Simulation summary

crystal & case & theory & remark & result \\
\hline
0.25 ML O(hcp)/Ru(0001)-(2×2) & C atom (in C9H9O3Ru; bonded to 2 H and C, and to Ru of the surface) of the adsorbed product of the step Ru(dmbd)(CO)3 → C9H9O3Ru* + H* (Ru(dmbd)(CO)3 dissociates at a C-H bond of one of the diene's methyls; dmbd = 2,3-dimethylbutadiene), coverage 0.99 per nm² & r²SCAN+rVV10 & the product may have lower forms & bond length C-H 1.09 Å; bond length C-C 1.47 Å; bond length C-Ru (to the surface) 2.26 Å; height above the adsorbate-free surface's top heavy atom 1.1 Å \\
hexafluorobutadiene adsorbed on amorphous SiO2 with 4.1 OH per nm² & coverage 0.69 per nm², intact & RPBE-D3//r²SCAN+rVV10 & the same calculation in r2SCAN+rVV10 missed its lab check; one small patch, and a learned potential made the glass; the surface is metastable, as it has a lower form & adsorption energy (negative if bound) -0.52 eV \\
aqueous equilibrium [Cu(H2O)4]⁺ + S2O3²⁻ ⇌ [Cu(S2O3)(H2O)3]⁻ + H2O & ligand, in any protonation state: thiosulfate & LC-ωPBE-D3(BJ)/SMD//B3LYP-D4 with no outer waters & the same calculation in ωB97M-V/SMD missed its lab check; the method's mean absolute error on like measurements is 8.8 log units & log10 of the binding constant at 25 °C 16.0 \\
CoCp(CO)2 adsorbed on bare amorphous InGaZnO4 & coverage 0.86 per nm², intact & ωB97M-V//r²SCAN+rVV10 & not checked against measurements; one small patch, and a learned potential made the glass; a bond of the surface opens & adsorption energy (negative if bound) -2.34 eV \\
bond scission of adsorbed BH2F that gives BH2* and F* on molybdenum (110) & - & RPBE//rev-vdW-DF2 & - & activation barrier from the adsorbed reactant 0.62 eV; energy of the transition state relative to the gas-phase reactant -0.86 eV \\
elemental silicon-I & N–Ge defect pair (N_i–Ge_Si), charge -1, C1 symmetry, local vibrational mode: the 2nd highest of 2 & DFT-r2SCAN & - & harmonic wavenumber 668 cm-1; harmonic wavenumber (64-site cell, one k-point) 683 cm-1; harmonic wavenumber (¹⁵N in place of ¹⁴N at the defect's N) 664 cm-1 \\
4H-carborundum & Si-site Gd (Gd_Si), 4H polytype, quasi-cubic (k) Si site, charge -1, no free-carrier scattering, 1e20 defects/cm³ & PBEsol (partly with r²SCAN force constants) + T-matrix and Boltzmann transport & the same calculation in r2SCAN missed its lab check on dopants that give free carriers; the defect's scattering is probably a little low; from a small supercell, whose images affect the defect strongly & mean phonon-defect scattering rate (2 THz) 11 ns⁻¹; mean phonon-defect scattering rate (3 THz) 1100 ns⁻¹; mean phonon-defect scattering rate (4 THz) 92 ns⁻¹; mean phonon-defect scattering rate (6 THz) 62 ns⁻¹; mean phonon-defect scattering rate (8 THz) 94 ns⁻¹; mean phonon-defect scattering rate (12 THz) 91 ns⁻¹ \\
hydroxylated α-Al2O3(0001), with 15.3 bridging OH per nm², after replacing 5.1 OH per nm² by F & reaction OH(surface) + HF(g) → F(surface) + H2O(g), 1.37 nm² cell & RPBE//r²SCAN+rVV10 & not checked against measurements & mean reaction energy (from zero up to this coverage) -0.79 eV; mean reaction energy (from 0.7 per nm² up to this coverage) -0.78 eV \\